Calculations on CaCu5-type LaCu₅ (P6/mmm, #191) with WC yield a density of states within about 0.4 eV of the Fermi level of 0.622 states/eV per atom.
With PBE, we obtain for K2HCl (R-3m) an elastic constant C13 of 9.53 GPa, an elastic constant C33 of 26.35 GPa, an elastic constant C44 of 10.90 GPa, a Poisson's ratio (Hill average) of 0.247, a longitudinal speed of sound in a polycrystal of 3.948 km/s and a transverse speed of sound in a polycrystal of 2.287 km/s.
With r2SCAN, we obtain for the WRuO₄(001) surface (P4̄2₁m, #113) (slab thickness = 5.7 Å) an ionization potential of 5.69 eV.
With LDA, we obtain for Al substituting for Ge (next to 2 Ge, 2 Pd and 4 Pt) in Pt3PdGe2Si2 (Pm) (12.5% Al) a density of states within about 0.4 eV of the Fermi level of 0.257 states/eV per atom.
Calculations on a nanosheet of niobium diselenide (P6₃/mmc, #194) (2 ML) with PBE yield a density of states within about 0.2 eV of the Fermi level of 0.877 states/eV per atom.
Calculations on silver on the iron site in MnFePtNi (P4mm, #99) (substitution level 1/8) with LDA yield a lattice constant a of 2.624 Å, a lattice constant c of 6.985 Å, a mean distance from the doped site to its 12 nearest neighbours of 2.630 Å and a change in volume per atom of 1.429 %.
Calculations on cobalt aluminide (R3̄m, #166) with PBE yield a density of states within about 0.2 eV of the Fermi level of 0.877 states/eV per atom, a mean Fermi velocity of 3.508 10⁵ m/s, a spin polarisation near the Fermi level of -30.97 % and a largest spin moment on one atom of 0.673 μB.
With LDA, we obtain for a neutral germanium vacancy (next to 4 Pd, 2 Pt and 2 Si) in PtPdGeSi (Pm, #6) (32 atoms/cell) a mean outward shift of the defect site's first shell of neighbours of -0.019 Å and a largest shift of a host atom of 0.092 Å.
With PBE, we obtain for the fcc ruthenium(311) surface (slab thickness = 11.5 Å) a density of states within about 0.2 eV of the Fermi level of 1.359 states/eV per atom.
With PBE, we obtain for Ti₃TaNb₂C₆ (P2/m, #10) (remark: doubtful: it includes the strain energy of another functional's geometry) an energy of mixing from TiTaC2 and TiNbC2 in the P2/m structure of 0.851 meV/atom.
Calculations on delafossite silver indium oxide with PBEsol (remark: doubtful: the gap is so narrow that the bands may be inverted) yield a mean electron effective mass of 0.30 electron masses.
Calculations on the CaLaAlO₄(100) surface (I4mm, #107) (slab thickness = 7.4 Å) with HSE06@PBE yield an electron affinity of 1.38 eV.
With PBE+D3, we obtain for a neutral As vacancy in Al3PAs2 (Imm2) (30-atom cell, from the pure elements) (remark: doubtful: it includes the strain energy of another functional's geometry) a formation energy of 4.23 eV.
Calculations on the (010) surface of Al2O3 (Pbcn) (4.8 Å film) with PBEsol yield a surface energy of 2.10 J/m². When Al2O3 (phase not stated) is measured, the mean surface energy is 0.905 J/m² (polycrystal).
With PW91, we obtain for Al₈P₄SbAs₃ (R3m, #160) (remark: doubtful: it includes the strain energy of another functional's geometry) an energy of mixing from Al2PAs and Al2PSb in the R3m structure of 8.576 meV/atom.
With PBEsol, we obtain for CrMnTe₂ (R3m, #160) a density of states within about 0.2 eV of the Fermi level of 0.469 states/eV per atom, a mean Fermi velocity of 3.696 10⁵ m/s, a spin polarisation near the Fermi level of 97.46 % and a largest spin moment on one atom of 4.901 μB.